* ordered RuNiGe1.5Si0.5 in Pm, no. 6: DFT (r2SCAN) lattice constant a 5.483 Å, b 3.151 Å, c lattice constant 6.415 Å, theoretical density 8.470 g/cm^3, mean nearest-neighbour (NN) spacing 2.381 Å, interaxial angle β in the conventional cell 90.11 deg
* Mg2CuInSe4 in I-4, no. 82, P = 6 GPa: hybrid DFT (HSE06) lattice constant a 5.704 Å, c lattice constant 11.47 Å, theoretical density 4.832 g/cm^3, mean nearest-neighbour (NN) spacing 2.428 Å, mean In-site bond distance (CN = 4) 2.542 Å
* ordered Ti2MnRh2AuAl1.5Ga0.5 in Fmm2, no. 42, +1.5% [010] uniaxial strain: DFT (r2SCAN) lattice constant a 8.476 Å, b 8.621 Å, c lattice constant 12.47 Å, theoretical density 9.165 g/cm^3, mean nearest-neighbour (NN) spacing 2.594 Å, min. Al–1NN distance 2.587 Å
* LuTaSe4 in P2/c, no. 13: DFT (r2SCAN) lattice constant a 6.475 Å, b 6.941 Å, c lattice constant 6.728 Å, theoretical density 7.579 g/cm^3, mean nearest-neighbour (NN) spacing 2.564 Å, interaxial angle β in the conventional cell 103.2 deg
* TiNb4 in C2/m: DFT (r2SCAN) lattice constant a 13.84 Å, b 4.618 Å, c lattice constant 2.820 Å, theoretical density 7.820 g/cm^3, mean nearest-neighbour (NN) spacing 2.811 Å, interaxial angle β in the conventional cell 98.71 deg
* Sc2Ga3 in Immm, no. 71: DFT (r2SCAN) lattice constant a 3.893 Å, b 5.706 Å, c lattice constant 8.423 Å, theoretical density 5.309 g/cm^3, mean nearest-neighbour (NN) spacing 2.653 Å, min. Ga–1NN distance 2.463 Å
* Ni2Cu2Al3 in I4mm, no. 107, (001) plane strained biaxially by -2.4%: DFT (r2SCAN) lattice constant a 2.850 Å, c lattice constant 20.55 Å, theoretical density 6.477 g/cm^3, mean nearest-neighbour (NN) spacing 2.467 Å, min. Al–1NN distance 2.401 Å, distance from Al to its farthest first-shell neighbor 3.160 Å
* V3IrRh in Cmmm, no. 65: DFT (r2SCAN) lattice constant a 4.155 Å, b 15.75 Å, c lattice constant 4.156 Å, theoretical density 10.94 g/cm^3, mean nearest-neighbour (NN) spacing 2.530 Å
* HfZn3Ga3 in R-3m, no. 166: DFT (r2SCAN) lattice constant a 5.503 Å, c lattice constant 14.18 Å, theoretical density 7.821 g/cm^3, mean nearest-neighbour (NN) spacing 2.751 Å, min. Hf–1NN distance 2.751 Å, distance from Hf to its farthest first-shell neighbor 2.848 Å
* Ag3Al4 in R-3m, no. 166: DFT (PBEsol) lattice constant a 2.940 Å, c lattice constant 45.72 Å, theoretical density 6.280 g/cm^3, mean nearest-neighbour (NN) spacing 2.719 Å
* alpha-mercury sulfide: HSE06+D3 (remark: doubtful: two programs disagree under rev-vdW-DF2) lattice constant a 4.278 Å [experiment: a = 4.14, c = 9.49 Å (cinnabar)]
* Ti2NbCo6Ni3 in R3m, +0.5% biaxial strain in the (11-20) plane: DFT (r2SCAN) lattice constant a 5.089 Å, c lattice constant 18.53 Å, theoretical density 8.647 g/cm^3, mean nearest-neighbour (NN) spacing 2.444 Å, min. Ti–1NN distance 2.484 Å, distance from Ti to its farthest first-shell neighbor 2.616 Å